{"compound": "gaseous PH2(hmds)", "system": "name: (bis(trimethylsilyl)amino)phosphine", "method": "G0W0@ωB97X-D3(BJ)//ωB97X-D3(BJ)", "binding energy of occupied level 1 (counted from the highest, with levels of like energy grouped) [eV]": 9.1, "binding energy of occupied level 2 (counted from the highest, with levels of like energy grouped) [eV]": 9.3, "binding energy of occupied level 3 (counted from the highest, with levels of like energy grouped) [eV]": 10.8, "binding energy of occupied level 4 (counted from the highest, with levels of like energy grouped) [eV]": 11.5, "binding energy of occupied level 5 (counted from the highest, with levels of like energy grouped) [eV]": 12.2, "binding energy of occupied level 6 (counted from the highest, with levels of like energy grouped) [eV]": 13.1}
{"compound": "wurtzite AlN", "space_group": "P63mc", "system": "Ge on Al's site next to O on N's site, charge -1, spin 1/2, about C1 symmetry, nucleus: Al with 4 N at 1.85 to 1.90 Å, 3.14 Å from the atom with the most spin", "method": "PBEsol on HSE06 geometries", "remark": "this charge is never the stable one; the isotropic part lacks core polarization", "isotropic ²⁷Al hyperfine coupling a [MHz]": 19.4, "axial ²⁷Al hyperfine coupling b (A∥ = a + 2b) [MHz]": 0.82}
{"compound": "amorphous In-Ga oxide (In:Ga = 1:1)", "system": "Ga atom (bonded to 4 O; 3.65 Å from the defect) at two interstitial H from a split H2 (charge 0; as one H on metal and a hydroxyl; the metals nearest to either H are In at 1.8 Å, Ga at 2.3 Å, In at 2.7 Å, In at 2.7 Å and In at 2.8 Å)", "method": "HSE06 on r²SCAN geometries", "remark": "such values missed their lab check; a learned potential made the glass", "quadrupole coupling C_Q of ⁷¹Ga [MHz]": -18.2}
{"compound": "zeta-niobia", "system": "Cu-for-Nb substitution (Cu_Nb)", "method": "DD-RSH-CAM", "remark": "this charge state isn't settled", "distance from the Cu atom to its nearest neighbour, O (charge +4) [Å]": 1.92, "displacement of the Cu atom from the lattice site (charge +4) [Å]": 0.43}
{"compound": "Rh (metallic rhodium)", "space_group": "No. 225", "system": "cleavage fracture along a (111) sheet of O_i defects, 4.0 O per nm² or 1 per 4 primitive cells of the plane, neutral cell, cut between atomic planes 2.19 Å apart", "method": "r²SCAN+rVV10 on r²SCAN geometries", "remark": "not checked against measurements; r2SCAN probably overstates the clean faces' magnetism", "change in the relaxed work of separation per O atom (its segregation energy from the crystal to the new surface, negative if it embrittles) [eV]": -3.25, "relative change in the relaxed work of separation (from the pure crystal's) [%]": -39.1, "relaxed work of separation (both faces together) [J/m²]": 3.24}
{"compound": "bilayer of GaSe-type GaInS2 (S-Ga-In-S from the bottom) on SnS2 in AbC BaaB stacking", "system": "sites lettered from the bottom, anions in capitals, strained to a common lattice", "method": "r²SCAN+rVV10", "remark": "not checked against measurements", "valence band maximum relative to the vacuum above (at 0.28 of the way from Γ to K) [eV]": -6.809, "share of the valence band maximum on layer 1 from the bottom [%]": 8, "share of the valence band maximum on layer 2 from the bottom [%]": 92, "conduction band minimum relative to the vacuum above (at M) [eV]": -5.673, "share of the conduction band minimum on layer 1 from the bottom [%]": 99, "share of the conduction band minimum on layer 2 from the bottom [%]": 1}
{"compound": "zinc-blende ZnS(110), with one H2S for each top Zn, a third of them split into SH and H", "system": "band of the rock of SH2 bonded to Zn (mixed with the wag of SH2 bonded to Zn; 2 modes per cell) at the reacting site after the step S-H* + SiMe3(NMe2) → S-SiMe3* + HNMe2, 1.2 nm² cell", "method": "PBEsol", "remark": "the product may have lower forms", "harmonic wavenumber (intensity-weighted mean) [cm-1]": 655}
{"compound": "bixbyite indium sesquioxide", "system": "N-for-O substitution neighboring an In vacancy (N_O–V_In), charge 0, spin 1, on the In site with 6 O at a mean 2.19 Å, about C1 symmetry, nucleus: In with 5 O at 2.12 to 2.16 Å, 3.42 Å from the atom with the most spin", "method": "r²SCAN on HSE06 geometries", "remark": "the isotropic part lacks core polarization", "isotropic ¹¹⁵In hyperfine coupling a [MHz]": 34.4, "axial ¹¹⁵In hyperfine coupling b (A∥ = a + 2b) [MHz]": 3.37}
{"compound": "amorphous In-Zn oxide (In:Zn = 5:1)", "system": "O atom (bonded to 4 In; 2.95 Å from the defect) at an O vacancy holding one H (charge +1; as H on metal; the missing O was bonded to 3 In and 1 Zn; nearest metals In at 2.1 Å, In at 2.2 Å, In at 2.6 Å, Zn at 3.3 Å and In at 3.4 Å)", "method": "HSE06 on r²SCAN geometries", "remark": "such values missed their lab check; a learned potential made the glass; the sign means little, as η is near 1", "quadrupole coupling C_Q of ¹⁷O [MHz]": 1.24}
{"compound": "the gas-phase addition Mo((CH3)3CN)2(N(CH3)2)2 + BH3 → MoH(BH2NC(CH3)3)((CH3)3CN)(N(CH3)2)2", "method": "ωB97X-D3(BJ)", "remark": "a species has a lower, rearranged form", "reaction entropy at 298 K and 1 bar [J/(mol K)]": -180.0, "zero-point contribution to the reaction enthalpy [kJ/mol]": 17.5}
{"compound": "intermediate of the gas-phase ligand exchange NbH3Cp2 + AlH3 → NbH4Cp + AlH2Cp", "system": "singlet, with both the old and the new bonds", "method": "ωB97M-V//ωB97X-D3(BJ)", "remark": "not checked against measurements", "enthalpy at 298 K relative to the separated reactants [kJ/mol]": 8.3}
{"compound": "bare tetragonal W2N(001), of the β-Mo2N type", "system": "ordered monolayer of the thiol C10H5F17S (R-SH → RS* + ½ H2, R = 1H,1H,2H,2H-perfluorodecyl)", "method": "r²SCAN+rVV10 on rev-vdW-DF2 geometries", "remark": "this kind of calculation missed its lab check", "packing density with the lowest energy per molecule (out of 2.18, 2.73 and 3.64) [molecules/nm²]": 2.73}
{"compound": "reaction Ru(dmpd)2* → Ru(dmpd)* + dmpd* on Ru(10-15) precovered with 5.9 O per nm²", "system": "1.69 nm² cell, dmpd: 2,4-dimethylpentadienyl", "method": "harmonic transition-state theory on rev-vdW-DF2", "remark": "this method missed its lab check on clean surfaces' barriers; the layer rearranges into a higher form than its reference, and a lower one may exist; the search may have missed a lower arrangement of the layer; only an estimate, as no saddle converged; may be too fast, as any rise to the separated fragments isn't counted; DFT didn't follow the whole path", "log10 of the forward rate constant in s⁻¹ (200 °C)": 7.1, "log10 of the forward rate constant in s⁻¹ (300 °C)": 8.4, "log10 of the forward rate constant in s⁻¹ (400 °C)": 9.3, "log10 of the reaction probability per collision from the gas (300 °C, if the layer doesn't block it)": 0.0}
{"compound": "wurtzite-structure Zn₀.₆₇Mg₀.₃₃O with 4.17% cation-site occupancy by gallium and 2.08% charge-compensating metal-site vacancies", "system": "stress-free, one quasi-random Zn29Mg16Ga2O48 cell, uniform polarization reversal through the layered hexagonal structure", "method": "LDA", "spontaneous polarization (half the charge switched along c) [μC/cm²]": 83.5}
{"compound": "aqueous-phase scission of the silicon–germanium bond in Si(OH)F₂-GeH₃ (a molecular model for SiGe) by the HF₂⁻ ion", "system": "3 further explicit waters, etchant at 1 mol/L, associative path", "method": "ωB97M-V/SMD//B3LYP-D4", "remark": "this method missed its lab check; in ωB97M-V/SMD it lies below a neighboring minimum, so is no barrier from that side", "Gibbs energy of the fourth transition state relative to the separated reactants (H transfer, 25 °C) [kJ/mol]": 4.6, "Gibbs energy of the fifth transition state relative to the separated reactants (H transfer, 25 °C) [kJ/mol]": -1.3}
{"compound": "otherwise hydrogen-covered silicon (110) surface", "system": "reaction SiH2Cl2(g) → SiHCl2* + H* (dissociative adsorption) at two top atoms that face each other across a trough (bare Si and bare Si), 1.25 nm² cell", "method": "HSE06-D3(BJ)//r²SCAN+rVV10", "remark": "r2SCAN+rVV10 missed its lab check on barriers; a barrierless path may exist", "activation barrier (from the adsorbed state) [eV]": 0.04, "transition-state energy (relative to the separated reactants) [eV]": -0.41, "reverse barrier [eV]": 2.13, "overall barrier (largest rise from any state to a later one) [eV]": 0.04}